Computed values

| compound | space group | system | theory | result |
|---|---|---|---|---|
| Lu2Se3 | C2/m | - | optB86b-vdW | net magnetization 0.0 μB/atom |
| WICl | P1 | spin-restricted | r2SCAN+rVV10 | crystal density 6.95 g/cm3; cohesive energy 4.28 eV per atom |